(11-20)-oriented Ca2Ga2Mg2Sr surface (space group R-3m), 12.1 Å thick film by r²SCAN → γ_surf 0.82 J m⁻²
(11-20)-oriented F6IrK surface (space group R-3m), 11.4 Å thick film by r2SCAN+rVV10 (remark: doubtful: it includes the strain energy of another functional's geometry) → γ_surf 0.18 J m⁻²
(100)-oriented O2V surface (space group I4/m), 5.0 Å thick film by SevenNet-0 (machine-learned potential) → γ_surf 0.46 J m⁻²
BaCoSi2 (space group Pmmn), (100) surface, 7.7 Å film by HSE (remark: doubtful: it includes the strain energy of another functional's geometry) → γ_surf 1.06 J m⁻²